We ran DD-RSH-CAM on the Bi(Ga) defect in GaAs and found that its minimum Bi–As interatomic distance in charge state +2 is 2.67 Å, its off-center distance of the Bi dopant, charge state +2 is 0.09 Å, its minimum Bi–As interatomic distance in charge state +1 is 2.70 Å, its off-center distance of the Bi dopant, charge state +1 is 0.03 Å, its minimum Bi–As interatomic distance in charge state 0 is 2.72 Å and its off-center distance of the Bi dopant, charge state 0 is 0.44 Å.